Simulation summary

According to r2SCAN meta-GGA, orthorhombic AuZn2 intermetallic [No. 63] has a nearest neighbours (Au–Zn) of 2.68 Å and a nearest neighbours (Zn–Zn) of 2.69 Å. At the r2SCAN+rVV10 level, AgPbZnCl5 [C2/c] shows a quadrupole coupling size (Zn) of 5.72 MHz and a highest NQR line (Zn) of 1.72 MHz. According to r2SCAN meta-GGA, hexagonal Y5Ga3 intermetallic [No. 193] has a density of 5.12 g/cm³. At the r2SCAN meta-GGA level, orthorhombic LaMgRh intermetallic [No. 62] shows a colour CIELAB (L*) of 79, a colour CIELAB (a*) of -2, a colour CIELAB (b*) of 0.00 and a colour CIELAB (C*) of 2. According to r2SCAN+rVV10 shifted to the HSE06 gap, C6H3Cl2OTl [P21/c] has a refractive index at 589 nm (at 23° from a) of 1.77, a refractive index at 589 nm (at 28° from c) of 2.05 and a refractive index at 589 nm (along b) of 2.18. According to r2SCAN meta-GGA, cubic Y4PtIn intermetallic [No. 216] has a shear modulus of 28.8 GPa, a Young's modulus of 75.6 GPa, a Poisson ratio of 0.31, a density of 6.77 g/cm³, a hydrostatic bulk modulus of 66.4 GPa and a universal anisotropy index of 0.00. According to r2SCAN+U, rhombohedral FeAlB2O6 [No. 148] has an electron density of states mass of 22 m_e, an effective density of conduction states at 300 K of 2.7e+21 per cm³, a distance to the next conduction band of its spin of 0.00 eV, a hole mass of 4.4 m_e, a hole density of states mass of 5.8 m_e and an effective density of valence states at 300 K of 3.5e+20 per cm³. At the r2SCAN meta-GGA level, Hf2ZrPt [P4/mmm] shows a states at the Fermi level of 0.79 per eV per atom.